Calculated properties

With r²SCAN, we obtain for the (112) face of Ag₅CuPd₂ (P4/mmm) an adsorption energy of whole H2 in r2SCAN of -0.32 eV.
Calculations on Ba₂In₃La₇O₃ (Cmmm) with GGA-PBE yield a formation energy of -1.36 eV/atom.
With r2SCAN+rVV10, we obtain for the (101) face of FeP₄Si₄ (P1) a semilocal electron affinity of 4.16 eV and a semilocal ionisation energy of 5.44 eV.
With HSE06, we obtain for sodium hexafluoroplumbate (R3̄) a calculated band gap of 5.36 eV.